First-principles data

1. SiH2(NEt2)2 adsorbed on bare Co(0001), coverage 0.68 per nm², intact: vdW-DF2 (remark: the same calculation in r2SCAN+rVV10 missed its lab check; at best metastable, as a reacted form is lower in r2SCAN+rVV10) adsorption energy E_ads (negative = exothermic) -1.18 eV
2. the aqueous oxidation of the Si-Si bond of Si(OSiH3)(SiH3)(OH)-SiH3 (a cluster model of silicon with oxygen) by peracetic acid, 3 further explicit waters, etchant at 1 mol/L, an alternative to the lowest path found, one-step oxidation: ωB97M-V/C-PCM//B3LYP-D4 (remark: this method missed its lab check) ΔG‡(25 °C, largest rise from reactants or any earlier minimum) 99.8 kJ mol⁻¹
3. NO on hydroxylated rutile SnO2 (110) with 4.7 on-top OH and 4.7 bridging OH groups per nm², coverage 0.78 per nm², intact: r2SCAN+rVV10 (remark: the gap nearly closes, so it's sensitive to the cell and method) smallest H-acceptor separation among surface-donated O-H···N hydrogen bonds 2.12 Å, largest change in N-O bond length on adsorption -0.004 Å
4. (100) surface of β-ZrF4, reaction Zr(C2H5)* + 3 F* → Zr vacancy + ZrF3(C2H5)(g) at a top Zr atom (originally bonded to 6 F), 1.54 nm² cell: HSE06-D3(BJ)//r2SCAN+rVV10 (remark: not checked against measurements) ΔE_des of the etch product 3.42 eV
5. c-BN, boron-site arsenic, neutral, 1e20 defects/cm³: PBEsol (partly with r2SCAN force constants) + T-matrix and Boltzmann transport (remark: the same calculation in r2SCAN missed its lab check; from a small supercell, whose images affect the defect strongly) phonon thermal conductivity at 300 K with the defect's mass mismatch but unchanged force constants 362 W/m·K, lattice thermal conductivity at 300 K with defect scattering from force-constant changes only 380 W/m·K
6. amorphous Ga2O3, H atom (nearest O at 0.978 and 2.61 Å; its O has Ga at 1.89 Å (which has 4 O), Ga at 2.11 Å (5 O)) at interstitial H (charge 0; as a hydroxyl; nearest metals Ga at 2.4 Å, Ga at 2.6 Å, Ga at 2.6 Å, Ga at 3.2 Å and Ga at 3.2 Å): HSE06 on r2SCAN geometries (remark: not checked against measurements; a learned potential made the glass; this form is never the stable one in HSE06) ¹H isotropic hyperfine parameter a -13.2 MHz, ¹H A-tensor principal value (smallest by absolute value) 6.4 MHz, ¹H hyperfine coupling tensor principal component (intermediate in magnitude) -17.8 MHz, principal hyperfine parameter Aii of ¹H (largest in magnitude) -28.1 MHz
7. amorphous HfO2 with 6.7 OH per nm², after replacing 3.3 OH per nm² by Br, 1.20 nm² cell: r2SCAN+rVV10 (remark: a rebuilt layer, which a real surface needn't reach; one patch of a glass that a learned potential made) avg. Bader partial charge prior to modification, surface Hf binding 1 added Br 2.71 e, post-modification mean Bader charge of surface Hf bound to 1 added Br 2.66 e, average initial length of the Hf–O back bonds left unbroken by the modification, for surface Hf atoms that bond to 1 added Br 2.148 Å, mean Hf–O back-bond length after modification, intact back bonds of surface Hf bonded to 1 added Br 2.162 Å
8. gaseous Mg(OAc), name: (acetato)magnesium: CCSD(T)//ωB97X-D3(BJ) (remark: not checked against measurements) first vertical ionization energy 6.89 eV, adiabatic ionisation energy 6.71 eV, EA (vertical) 0.84 eV, EA_ad 0.96 eV, VDE (anion) 1.16 eV
9. elementary step AlHF* + * → AlH* + F* on Ir(111): harmonic transition-state theory on r2SCAN+rVV10//rev-vdW-DF2 (remark: the same calculation in rev-vdW-DF2 missed its lab check on barriers; a bond is so stretched that an adsorbate may be little more than its pieces) log10 kf(200 °C) in s⁻¹ -14.2, log10 kf(300 °C) in s⁻¹ -9.4, log10 kf(400 °C) in s⁻¹ -6.1
10. gas-phase dissociation AlMe(NEtMe) → Al(NEtMe) + CH3: PBE0-D3(BJ)//ωB97X-D3(BJ) (remark: not checked against measurements) ΔE_diss(0 K) 1.73 eV
11. Si(100)-(2×1) surface with every surface dimer terminated by one H per atom, etch step (*Si)2(*SiH)SiH + HF(g) → (*Si)(*SiH)SiHF + *SiH (HF breaking the Si-Si back bond), 1.18 nm² cell: ωB97M-V//r2SCAN+rVV10 (remark: r2SCAN+rVV10 missed its lab check on barriers) activation barrier relative to the adsorbed state 1.85 eV, transition-state energy relative to the separated reactants 1.64 eV, reverse barrier 2.18 eV, overall energy barrier (largest energy rise from any state to any later state) 1.85 eV
12. gaseous Ir(CNMe)⁺, triplet, cation of: (methyl isocyanide)iridium: r2SCAN-D4//ωB97X-D3(BJ) (remark: the singlet is spin-contaminated, so the true gap is probably about twice this) singlet energy relative to the triplet (without ZPE) 0.23 eV
13. N on O's site with added F near the interface of amorphous SiO2 on amorphous InGaZnO4 (model 2), 3.5 Å into the amorphous InGaZnO4 from interface 1: HSE06 hybrid DFT (remark: one site in one model; a metastable level; the glass itself may hold the carrier; includes a wider rearrangement of the stack; this method missed its lab check) ε(0/-1) − E_VBM, a-InGaZnO4 2.56 eV
14. the gas-phase ligand exchange In(CH3)3 + BCl3 → In(CH3)2Cl + BCl2CH3: ωB97X-D3(BJ) ΔS_rxn at 298 K and 1 bar 2.5 J/(mol K), ZPE contribution to the enthalpy of reaction 5.7 kJ mol⁻¹
15. bare (110) face of RuAl, O atom (in CO; bonded to C) of reacted tricarbonyl(2,3-dimethylbutadiene)ruthenium (split into C8H10O2Ru (on Al and Ru) and CO (on Ru)), coverage 1.00 per nm²: RPBE ΔSCF on r2SCAN+rVV10 geometries (remark: not checked against measurements; other products may be lower) vacuum-referenced O 1s BE shift (WF of the adsorbate-free surface added) from O bound to C in Ru(DMBD)(CO)3 vapor -3.69 eV
16. SiC [P63mc], interstitial Ni at the C core of the basal 90° Shockley partial, 4H polytype, Burgers vector 1/3⟨1-100⟩, line along ⟨11-20⟩, glide plane (0001), core structure: glide set, with the double-period reconstruction, one defect per 12.3 Å of line: r2SCAN meta-GGA (remark: this method missed its lab check in Si) defect–dislocation binding energy at EF = EV + 0.48 eV, positive for attraction 2.86 eV, defect–dislocation binding energy at EF = EV + 2.4 eV, positive for attraction 3.30 eV
17. gaseous SeH(OiPr)⁻, doublet, anion of: hydrido(isopropoxo)selenium: ωB97X-D3(BJ) zero-point energy correction 2.792 eV
18. V_O + NH complex near the a-Al2O3/a-InGaZnO4 interface, 0.2 Å into the amorphous InGaZnO4 from interface 1: HSE06 hybrid DFT (remark: one site in one model; the passivant doesn't stay bonded at the defect) total spin magnetization in charge state +4 2 μB, Hirshfeld spin population of the most spin-polarized atom, N, charge state +4 0.86 μB
19. oxygen vacancy near the Al2O3/Al0.25Ga0.75N(0001) interface, 4.7 Å into the amorphous Al2O3 from interface 2, the N face, (000-1), of Al0.25Ga0.75N against Al2O3, at a site bonded to 3 Al: HSE06 hybrid DFT (remark: one site in one model) total spin magnetization in charge state 0 0.00 μB, shortest Al-Al distance across the vacancy in charge state 0 2.85 Å
20. AlN, aluminum-site zirconium, net spin 1 μB at charge 0 and 2 μB at charge -1: r2SCAN meta-GGA (remark: such barriers missed their lab check, and real ones can be far lower) classical barrier for electron capture at charge state 0 (configuration-coordinate diagram) 0.07 eV, nonradiative electron capture barrier in the Marcus approximation, charge state 0 before capture 0.07 eV
21. HfMo2 [Fd-3m], averaged over orientations, single crystal with fully diffuse surfaces: PBEsol + a Boltzmann size-effect model (remark: not checked against measurements; its bulk resistivity comes from a calculation that missed its lab check) resistivity at 295 K for a film thickness of 5 nm 22.7 μΩ·cm, resistivity at 295 K for a film thickness of 10 nm 17.4 μΩ·cm, resistivity at 295 K for a film thickness of 20 nm 14.5 μΩ·cm, resistivity at 295 K for a film thickness of 50 nm 12.8 μΩ·cm
22. aqueous-phase scission of the indium–arsenic bond in InCl2(H2O)-AsH2 (a molecular model for InAs) by the OH⁻ ion, 3 further explicit waters, etchant at 1 mol/L, hydrolysis: r2SCAN-D4/SMD//B3LYP-D4 (remark: this method missed its lab check; the metal has fewer neighbors than in many solids, so may react far more easily than its film; the metal may hold too few waters; ωB97M-V's barriers on metals are below measured ones) ΔG‡(25 °C, largest rise from reactants or any earlier minimum) 99.7 kJ mol⁻¹, log10 k (Eyring, per bond, k in s⁻¹, 25 °C, 1 M etchant) -4.7
23. the reaction Ru(acac)2(CO)2(g) + 3/2 CH3OH(g) → Ru(s) + Hacac(g) + 3 CH3CHO(g) + 5/2 CO(g), Hacac: acetylacetone (enol), acac: acetylacetonate: RPBE//rev-vdW-DF2 (remark: this method missed its lab check, putting depositions too far uphill) ΔEel for the reaction 2.63 eV, ΔG_rxn (200 °C, each gas at 1 bar) -0.95 eV, ΔG_rxn (300 °C, each gas at 1 bar) -1.61 eV, ΔG_rxn (400 °C, each gas at 1 bar) -2.26 eV
24. hydroxylated hexagonal La2O3(0001) (10.0 OH nm⁻²), reaction O-H* + O-HfCl3* → (O)2HfCl2* + HCl (later ligand exchange; following O-H* + HfCl4 → O-HfCl3* + HCl; the grafted Hf is bonded to one O and two OH of the surface), 1.20 nm² cell: r2SCAN+rVV10 (remark: the saddle may be that of another motion) QTAIM (Bader) charge of the reacting O atom at the transition state -1.33 e, QTAIM (Bader) charge of the reacting H atom at the transition state 0.33 e, QTAIM (Bader) charge of the reacting Hf atom at the transition state 2.54 e, QTAIM (Bader) charge of the reacting Cl atom at the transition state -0.31 e
25. tetragonal P4mm KNbO3(001) ferroelectric capacitor with Pd(001) electrodes under short-circuit boundary conditions, 16 cation planes thick, ending in NbO2 below and KO above, fcc Pd strained to fit the film, abrupt single-domain model, polarized toward the top interface, reached by spontaneous reversal from the opposite polarity, planes counted from the interface that the polarization points away from: r2SCAN+rVV10 (remark: not checked against measurements) electronic density of states D(EF) in cation layer 13 0.0019 per eV per cation, electronic density of states D(EF) in cation layer 14 0.00012 per eV per cation, electronic density of states D(EF) in cation layer 15 0.029 per eV per cation, electronic density of states D(EF) in cation layer 16 0.019 per eV per cation
26. trigonal Nb2N [P-31m], vacancy-assisted tungsten migration, on Nb's site, paired with a vacancy of Nb: HSE06 on r2SCAN geometries (remark: not checked against measurements; a hybrid on so coarse a k-mesh is unreliable in a metal; activation energies built on it missed their lab check) migration energy in the (001) plane 3.76 eV, highest saddle-point energy for solute jumps, relative to the most stable solute–vacancy pair 3.76 eV
27. InGaZnO4 in a low-density amorphous state at 5.53 g/cm³, Zn atom (bonded to 4 O at 1.92 to 2.22 Å), defect-free, quenched sample 2: LAK on r2SCAN geometries (remark: such values missed their lab check; a learned potential made the glass) QCC C_Q for Zn-67 -26.5 MHz
28. wurtzite AlN co-doped with Mg (4.17% of cation sites) and Zr (4.17% of cation sites), stress-free, one quasi-random Al44Mg2Zr2N48 cell: r2SCAN+rVV10 longitudinal sound velocity v33^D 10.49 km s⁻¹
29. splitting of a free AuCl(N2) molecule into neutral Au(N2) and Cl fragments: ωB97M-V//ωB97X-D3(BJ) (remark: not checked against measurements; a ligand is only loosely held, with no true bond) ΔE_diss(0 K) 4.04 eV
30. Si(CH3)(CHCH2) adsorbed on θ-CuAl2(001) with Al termination: rev-vdW-DF2 shortest interfacial C–Al bond, adsorbate C to surface Al 2.00 Å, shortest interfacial Si–Al bond, adsorbate Si to surface Al 2.46 Å, carbon–carbon bond length in the adsorbate 1.54 Å, longest carbon-silicon bond length in the adsorbate 1.90 Å
31. non-crystalline Si3N4 with 4.3 surface NH2 and 4.3 surface NH per square nanometer, reaction Mo(CO)6 → Mo(CO)5* + CO at a full inhibitor layer of butylamine (bound by BuNH2 → C4H11N*; 1.7 per nm²), less one molecule per cell,, 1.16 nm² cell: ωB97M-V//r2SCAN+rVV10 (remark: not checked against measurements; its edge-sharing tetrahedra may be unusually reactive; one patch of a glass that a learned potential made; the slab has a lower form) transition-state energy relative to the separated reactants 0.51 eV, activation energy from the adsorbed state 1.18 eV, shift of the transition-state energy by the inhibitor, inhibited less uninhibited surface, each at its best site -0.06 eV, reaction energy from the separated reactants to the adsorbed products -0.07 eV, energy of the separated products relative to the separated reactants -0.06 eV
32. splitting of a free SnH2F2 molecule into neutral SnHF2 and H fragments: ωB97M-V//ωB97X-D3(BJ) (remark: not checked against measurements) ΔE_diss(0 K) 3.08 eV